First-principles data

- La5Au3 (#12): r2SCAN J_s 0.025 T, degree of spin polarisation at the Fermi energy 0.0 %
- Mg2Ni3Si2 (Pmma): r2SCAN reflectivity for light of wavelength 450 nm 47 %, reflectivity for light of wavelength 550 nm 56 %, reflectivity for light of wavelength 633 nm 60 %, reflectivity for light of wavelength 650 nm 61 %
- LiFe(SeO3)2 (#122): r2SCAN+U magnetic moment 0.00 μB/atom
- CaCoF5 (#12): r2SCAN+U single-crystal elastic constant C44 28.9 GPa, single-crystal elastic constant C55 77.1 GPa, single-crystal elastic constant C66 22.7 GPa, single-crystal elastic constant C15 22.9 GPa, single-crystal elastic constant C25 -26.6 GPa, single-crystal elastic constant C35 5.7 GPa
- AgMg3(CO3)4 (#5): HSE06 calculated smallest valence-to-conduction band separation at the same k-point 1.49 eV
- Ba2CuIn7 (#115): r2SCAN density 6.63 g cm⁻³
- Ba2MnZrS5 (#36): r2SCAN+rVV10 effective electron mass in the a direction 0.29 m_e, c-axis electron effective mass 1.0 m_e, conduction-band effective mass along b 5.0 m_e
- Sc2Pd8As (#123): r2SCAN unscreened free-electron (Drude) plasma energy 3.26 eV, lowest principal unscreened plasma frequency 2.28 eV, solar absorptance α_s (opaque) 44 %, light transmittance τ_v of a 10 nm layer 15 %, width of the photon-energy range with hyperbolic dispersion 0.00 eV, average interband ε₂ between 800 and 2500 nm 24
- Cs4UO5 (#87): r2SCAN + SOC valence-band split-off energy 0.39 eV, spin splitting of the valence band 0.00 meV, α (VB spin splitting) 0.00 eV Å, SOC-induced conduction-band spin splitting 0.00 meV, spin-splitting parameter α of the conduction band 0.00 eV Å
- Y2TaPt9 (#123): r2SCAN reflectivity for light of wavelength 450 nm 62 %, reflectivity for light of wavelength 550 nm 62 %, reflectivity for light of wavelength 633 nm 57 %, reflectivity for light of wavelength 650 nm 56 %
- Rb2PbSn2S4 (#12): r2SCAN+rVV10 shifted to the HSE06 gap zero-frequency electronic refractive index 2.79, electronic contribution to the dielectric constant 7.79, index of refraction at 589 nm 3.23, long-wavelength birefringence 0.625, Δn at 589 nm 1.432, threshold energy for direct absorption of 1 per micrometer 1.41 eV
- Na2CeCu2Se4 (#12): r2SCAN electron effective mass m_n* (density of states) 30 m_e, effective DOS N_c (T = 300 K) 4.1e+21 per cm³, energy separation between the two lowest conduction bands 0.00 eV, m_h 1.1 m_e, DOS effective mass m*_DOS (holes) 3.4 m_e, effective density of states in the valence band at room temperature 1.6e+20 per cm³
- YCoSi2 (P21/m): r2SCAN principal EFG component V_zz at the Y site 1.84 ×10²¹ V/m², η_Q(Y) 0.04, principal EFG component V_zz at the Co site 4.19 ×10²¹ V/m², η_Q(Co) 0.80, absolute value of the nuclear quadrupole coupling constant of cobalt 42.6 MHz, highest Co NQR frequency 8.50 MHz
- Ca2ScPd3 (#123): r2SCAN CIELAB lightness L* 81, CIE 1976 a* coordinate 6, CIELAB b* (+ yellow, − blue) 14, chroma (C*_ab) 15
- Fe2PdPt8 (#12): r2SCAN N(E_F) including spin-orbit coupling 0.74 per eV per atom
- RbLiZn2O3 (#136): r2SCAN single-crystal elastic constant C11 123 GPa, single-crystal elastic constant C12 63.2 GPa, single-crystal elastic constant C13 53.7 GPa, single-crystal elastic constant C33 156 GPa, single-crystal elastic constant C44 37.2 GPa, single-crystal elastic constant C66 39.1 GPa
- Zn4TeSe3 (R3m): r2SCAN shifted to the HSE06 gap + SOC zero-frequency electronic refractive index 2.56, electronic contribution to the dielectric constant 6.53, index of refraction at 589 nm 2.74, long-wavelength birefringence 0.005, Δn at 589 nm 0.040, threshold energy for direct absorption of 1 per micrometer 2.00 eV
- RaZnO2 (#152): r2SCAN principal EFG component V_zz at the Ra site 13.7 ×10²¹ V/m², η_Q(Ra) 0.71, principal EFG component V_zz at the Zn site -6.74 ×10²¹ V/m², η_Q(Zn) 0.24, absolute value of the nuclear quadrupole coupling constant of zinc 19.9 MHz, highest Zn NQR frequency 5.90 MHz
- SrCoTeO5 (#15): r2SCAN+U absolute value of the nuclear quadrupole coupling constant of cobalt 44.0 MHz, highest Co NQR frequency 9.38 MHz, principal EFG component V_zz at the Te site 16.7 ×10²¹ V/m², η_Q(Te) 0.20
- Sr2CaBi2Cu2O8 (#37): r2SCAN antiferromagnetic transition temperature 242 K, mean-field ordering temperature 420 K, Weiss temperature -316 K, bandwidth of the spin-wave dispersion 581 meV, max. magnon speed 170 km/s
- LiC6 (P6/mmm): r2SCAN C 2p partial density of states at the Fermi level per eV per C atom 0.17
- CaAl2Si2 (#164): r2SCAN single-crystal elastic constant C11 151 GPa, single-crystal elastic constant C12 42.2 GPa, single-crystal elastic constant C13 28.9 GPa, single-crystal elastic constant C33 109 GPa, single-crystal elastic constant C44 41.5 GPa, single-crystal elastic constant C14 8.2 GPa
- NaPb2NpBr8 (#10): r2SCAN+U depth of the other spin channel's band edge below the valence band maximum 0.82 eV, E_CBM(opposite spin) − E_CBM 0.15 eV
- Na2Co(CO3)2 (#2): r2SCAN+U principal EFG component V_zz at the Na site 0.035 ×10²¹ V/m², η_Q(Na) 0.73, absolute value of the nuclear quadrupole coupling constant of sodium 0.088 MHz, highest Na NQR frequency 0.048 MHz, principal EFG component V_zz at the Co site 9.31 ×10²¹ V/m², η_Q(Co) 0.40
- TlSb(AsO4)2 (#147): r2SCAN effective hole mass parallel to the ab plane 4.0 m_e, m_h* along c 4.3 m_e
- La2Mg4CuAu (#38): r2SCAN ε_2 at 0.5 eV excluding the intraband (Drude) term 58, ε_2 at 0.75 eV excluding the intraband (Drude) term 46, ε_2 at 1 eV excluding the intraband (Drude) term 31, ε_2 at 1.25 eV excluding the intraband (Drude) term 30, ε_2 at 1.5 eV excluding the intraband (Drude) term 33, ε_2 at 2 eV excluding the intraband (Drude) term 22
- NdSe2 (#129): r2SCAN CIELAB lightness L* 57, CIE 1976 a* coordinate 23, CIELAB b* (+ yellow, − blue) 10, chroma (C*_ab) 25
- La4Ni3Ag (#25): r2SCAN principal EFG component V_zz at the Ag site 9.17 ×10²¹ V/m², η_Q(Ag) 0.75
- Hf3VMn8 (P3m1): r2SCAN calculated E_g 0.00 eV
- CoZnIn (#47): r2SCAN (remark: metallic, and in good metals electrons carry most of the heat) ratio of bulk to shear moduli (K/G) 1.72, v_l 4.62 km/s, transverse acoustic velocity 2.64 km/s, mean sound speed 2.93 km/s, Debye temp. 340 K, minimum lattice contribution to the thermal conductivity 0.83 W m⁻¹ K⁻¹
- V8Cr2Mn (#12): r2SCAN average Bader charge of V 0.27 e, average Bader charge of Cr -0.51 e, average Bader charge of Mn -1.16 e
- Rb4Ac3InO8 (#166): r2SCAN effective hole mass parallel to the ab plane 1.3 m_e, m_h* along c 2.9 m_e